Simulation summary

| Formula | Space group | System | Theory | Remark | Result | expt. |
|---|---|---|---|---|---|---|
| In4Ga2P3As3 | Cm, #8 | - | r2SCAN meta-GGA | - | a-axis lattice constant 21.53 Å; b 4.141 Å; lattice constant c 7.185 Å; theoretical density 5.038 g/cc; mean nearest-neighbor separation 2.483 Å; interaxial angle β in the conventional cell 109.5 deg | - |
| Y3Sc4N7 | R3m, #160 | C_N defect (site 4 of 7), x_C = 14.3% | DFT (PBE) | - | a-axis lattice constant 3.321 Å; lattice constant c 57.58 Å; mean dopant–neighbour distance over the 6 closest atoms 2.431 Å; ΔV_atom/V_atom 1.584 % | - |
| TiMoS2Se2 | P3m1 | As substituting for S (next to 3 Mo), 25% As | r2SCAN+D3(BJ) | - | a-axis lattice constant 3.342 Å; lattice constant c 12.37 Å; mean dopant–neighbour distance over the 3 closest atoms 2.513 Å; ΔV_atom/V_atom 0.838 % | - |
| TaNbCN | P3m1, #156 | Ti_Ta defect, 1/9 substitution | DFT (PBE) | - | a-axis lattice constant 3.034 Å; lattice constant c 5.478 Å; mean dopant–neighbour distance over the 6 closest atoms 2.220 Å; ΔV_atom/V_atom -0.452 % | - |
| ordered Sn0.5Ge0.5 | P3m1, #156 | - | r2SCAN meta-GGA | - | a-axis lattice constant 4.319 Å; lattice constant c 14.31 Å | - |
| ordered W0.5Mo0.5S1.25Se0.75 | P3m1, #156 | - | r2SCAN+D3(BJ) | - | a-axis lattice constant 3.215 Å; lattice constant c 25.26 Å | - |
| cubic perovskite BaSnO3 | - | - | DFT (PBE) | - | a-axis lattice constant 4.175 Å | a = 4.115 Å (cubic perovskite) |
| rutile-type CoF2 | - | Al_Co defect, 1/8 substitution | DFT (PBE) | doubtful | a-axis lattice constant 4.744 Å; lattice constant c 3.180 Å | - |